Computed values

| Formula | Symmetry | System | expt. | Method | Remark | Result |
|---|---|---|---|---|---|---|
| MoSeTe | P-3m1 | - | - | PBE+D3(BJ) | - | density ρ 7.652 g/cm3; ⟨dNN⟩ 2.597 Å; unit cell dimension a 3.386 Å; lattice constant c 13.22 Å; average Mo-site bond length (6 nearest neighbors) 2.625 Å |
| Bi2HgPb | P4/mmm | - | - | GGA-PBEsol | - | density ρ 12.03 g/cm3; ⟨dNN⟩ 3.308 Å; unit cell dimension a 4.054 Å; lattice constant c 6.934 Å; average Hg-site bond length (14 nearest neighbors) 3.539 Å |
| TiAlC2 | P4/mmm | - | - | GGA-PBEsol | - | density ρ 4.175 g/cm3; ⟨dNN⟩ 2.138 Å; unit cell dimension a 3.023 Å; lattice constant c 4.302 Å; average Al-site bond length (6 nearest neighbors) 2.142 Å |
| Sc2AlGaSb4 | P4/mmm | - | - | GGA-PBE | - | density ρ 5.491 g/cm3; ⟨dNN⟩ 2.905 Å; unit cell dimension a 4.106 Å; lattice constant c 12.09 Å; average Sb-site bond length (6 nearest neighbors) 2.944 Å |
| RuTl3 | P4_2/mnm | - | - | r²SCAN | - | density ρ 12.13 g/cm3; ⟨dNN⟩ 2.737 Å; unit cell dimension a 7.212 Å; lattice constant c 7.517 Å; mean first-shell distance at the Tl site 2.805 Å |
| AlB3P4 | Imm2 | - | - | PBE+D3(BJ) | - | density ρ 2.242 g/cm3; ⟨dNN⟩ 1.912 Å; unit cell dimension a 3.341 Å; length of lattice vector b 13.57 Å; lattice constant c 5.987 Å; mean first-shell distance at the P site 1.914 Å |
| LN | Pnma | - | LiNbO3 (ilmenite, R3c): density 4.628 g/cm³ (single crystal) | GGA-PBEsol | - | density ρ 4.693 g/cm3; ⟨dNN⟩ 1.982 Å; unit cell dimension a 5.394 Å; length of lattice vector b 7.512 Å; lattice constant c 5.164 Å; minimum Nb–neighbor distance d_min 1.975 Å |
| Mo2S8SnV | P-6m2 | - | - | PBE+D3(BJ) | - | density ρ 4.703 g/cm3; ⟨dNN⟩ 2.436 Å; unit cell dimension a 3.263 Å; lattice constant c 23.67 Å; average Sn-site bond length (6 nearest neighbors) 2.516 Å |
| Mg4Zn3O7 | C2/m | C2/m order with 43% unlike pairs | - | GGA-PBEsol | - | density ρ 5.052 g/cm3; ⟨dNN⟩ 2.106 Å; unit cell dimension a 13.06 Å; length of lattice vector b 3.004 Å; lattice constant c 7.327 Å; lattice angle β of the conventional cell 112.0 ° |
| strontium subnitride | R-3m | - | density 3.547 g/cm³ (X-ray), a = 3.857, c = 20.696 Å (anti-CdCl2 type, neutron powder diffraction) | r²SCAN | - | density ρ 3.504 g/cm3; ⟨dNN⟩ 2.605 Å; unit cell dimension a 3.841 Å; lattice constant c 21.06 Å; average Sr-site bond length (3 nearest neighbors) 2.605 Å |
| AuNaO | Cmme | - | - | GGA-PBEsol | - | density ρ 7.066 g/cm3; ⟨dNN⟩ 2.061 Å; unit cell dimension a 6.903 Å; length of lattice vector b 7.534 Å; lattice constant c 4.264 Å; average Na-site bond length (2 nearest neighbors) 2.202 Å |
| Co2Ge2IrPd | P-6m2 | - | - | GGA-PBE | - | density ρ 11.35 g/cm3; ⟨dNN⟩ 2.508 Å; unit cell dimension a 4.242 Å; lattice constant c 5.275 Å; average Ir-site bond length (11 nearest neighbors) 2.667 Å |
| AlAsGa3Sb3 | Cm | - | - | r²SCAN | - | density ρ 5.125 g/cm3; ⟨dNN⟩ 2.559 Å; unit cell dimension a 14.13 Å; length of lattice vector b 4.269 Å; lattice constant c 7.383 Å; lattice angle β of the conventional cell 100.1 ° |
| HfS3SeW | P3m1 | - | - | r²SCAN+D3(BJ) | - | density ρ 7.268 g/cm3; ⟨dNN⟩ 2.496 Å; unit cell dimension a 3.373 Å; lattice constant c 12.46 Å; average Hf-site bond length (6 nearest neighbors) 2.512 Å |
| CuMn6Pt5 | Pmmm | - | - | GGA-PBE | - | density ρ 12.77 g/cm3; ⟨dNN⟩ 2.684 Å; unit cell dimension a 2.915 Å; length of lattice vector b 6.954 Å; lattice constant c 8.776 Å; average Cu-site bond length (12 nearest neighbors) 2.744 Å |
| MgCdGe | I-4m2 | - | - | GGA-PBEsol | - | density ρ 5.231 g/cm3; ⟨dNN⟩ 2.789 Å; unit cell dimension a 4.689 Å; lattice constant c 6.046 Å; average Ge-site bond length (6 nearest neighbors) 2.867 Å |
| AlMoNbTi | F-43m | - | AlMoNbTi (bcc, Im-3m): density 6.5 g/cm³ | GGA-PBE | - | density ρ 6.647 g/cm3; ⟨dNN⟩ 2.776 Å; unit cell dimension a 6.411 Å; average Nb-site bond length (8 nearest neighbors) 2.776 Å |
| gallium orthophosphate | I-4 | - | GaPO4 (trigonal, P3121): density 3.567 g/cm³ | r²SCAN | - | density ρ 3.050 g/cm3; ⟨dNN⟩ 1.580 Å; unit cell dimension a 4.913 Å; lattice constant c 7.430 Å; average Ga-site bond length (4 nearest neighbors) 1.826 Å |
| cubic germanium monoselenide | - | - | a = 5.73 Å (high-temperature cubic B1); GeSe (orthorhombic, Pnma): density 5.52 g/cm³ | GGA-PBEsol | - | density ρ 5.870 g/cm3; ⟨dNN⟩ 2.778 Å; unit cell dimension a 5.556 Å; average Ge-site bond length (6 nearest neighbors) 2.778 Å |
| BeBiLi | P6_3/mmc | - | - | GGA-PBE | - | density ρ 5.878 g/cm3; ⟨dNN⟩ 2.692 Å; unit cell dimension a 4.232 Å; lattice constant c 8.195 Å; average Bi-site bond length (3 nearest neighbors) 2.443 Å |
| GeIrPdSi | Pmn2_1 | - | - | GGA-PBE | - | density ρ 10.72 g/cm3; ⟨dNN⟩ 2.442 Å; unit cell dimension a 3.590 Å; length of lattice vector b 5.585 Å; lattice constant c 6.173 Å; average Ir-site bond length (9 nearest neighbors) 2.662 Å |
| PbGeSi4N8 | R3m | - | - | GGA-PBE | - | density ρ 6.029 g/cm3; ⟨dNN⟩ 1.894 Å; unit cell dimension a 5.744 Å; lattice constant c 14.58 Å; average Pb-site bond length (6 nearest neighbors) 2.163 Å |
| NaLaHf2O6 | P4/mmm | - | - | GGA-PBEsol | - | density ρ 7.612 g/cm3; ⟨dNN⟩ 2.188 Å; unit cell dimension a 4.040 Å; lattice constant c 8.219 Å; average Hf-site bond length (6 nearest neighbors) 2.045 Å |
| B2 TiRu | Pm-3m | -1.6% biaxial strain in the (001) plane | - | GGA-PBE | - | density ρ 8.662 g/cm3; ⟨dNN⟩ 2.647 Å; shortest Ti–X distance (X in the first shell) 2.647 Å; maximum distance from Ti to its first-shell neighbors 2.647 Å; lattice strain perpendicular to the (001) planes 0.950 % |
| Al4MgO8Zn | F-43m | (001) biaxial strain, ε = +2.4% | - | GGA-PBEsol | - | density ρ 3.957 g/cm3; ⟨dNN⟩ 1.917 Å; shortest Zn–X distance (X in the first shell) 1.969 Å; maximum distance from Zn to its first-shell neighbors 1.969 Å; lattice strain perpendicular to the (001) planes -2.739 % |
| cubic perovskite BFO | - | - | BiFeO3 (R3c): density 8.31 g/cm³ (polycrystal, pycnometer) | GGA-PBEsol | doubtful | density ρ 9.379 g/cm3 |
| Sc2InBN4 | P3m1 | - | - | GGA-PBE | - | density ρ 4.294 g/cm3; ⟨dNN⟩ 1.920 Å; unit cell dimension a 3.419 Å; lattice constant c 10.37 Å; average B-site bond length (4 nearest neighbors) 1.878 Å |
| B2InS6Sc | R-3 | - | - | r²SCAN | - | density ρ 3.194 g/cm3; ⟨dNN⟩ 1.970 Å; unit cell dimension a 5.992 Å; lattice constant c 18.75 Å; average In-site bond length (6 nearest neighbors) 2.642 Å |
| Ba2YBiO6 | P4/mmm | P4/mmm order with 67% unlike pairs | - | GGA-PBEsol | - | density ρ 7.022 g/cm3; ⟨dNN⟩ 2.284 Å |
| ScTaFe2 | Fm-3m | - | - | GGA-PBEsol | - | density ρ 10.10 g/cm3; ⟨dNN⟩ 2.622 Å; unit cell dimension a 6.055 Å; average Sc-site bond length (8 nearest neighbors) 2.622 Å |
| AgAs2CuEu2 | P-6m2 | - | - | GGA-PBEsol | - | density ρ 8.160 g/cm3; ⟨dNN⟩ 2.714 Å; unit cell dimension a 4.322 Å; lattice constant c 7.865 Å; average As-site bond length (3 nearest neighbors) 2.495 Å |
| Al6As6BiGa | R3m | - | - | GGA-PBE | - | density ρ 4.253 g/cm3; ⟨dNN⟩ 2.499 Å; unit cell dimension a 4.121 Å; lattice constant c 70.88 Å; average Bi-site bond length (4 nearest neighbors) 2.679 Å |